First-principles data

We ran DFT-r2SCAN on Si at the (21-31) twin boundary in hcp Ru (one solute atom per 0.93 nm²) (remark: not checked against measurements; the host has moments that may be an artifact) and found that its free-surface segregation energy from a substitutional site in bulk Ru (negative if bound) (solute left where the cleavage finds it) is -1.27 eV.